Th2AsON (space group P3m1) by HSE06 with spin-orbit coupling where it matters, at 300 K -> density-of-states mass of the electrons in HSE06 0.73 mₑ
NpCuGe (space group P63/mmc) by r2SCAN -> shear modulus 56 GPa, Young's modulus 138 GPa
RbMgP (space group P4/nmm), carriers: holes by HSE06 with spin-orbit coupling where it matters, at 300 K -> density-of-states mass of the holes in HSE06 1.57 mₑ
TbNiZn (space group P-62m) by r2SCAN -> shear modulus 34 GPa, Young's modulus 90 GPa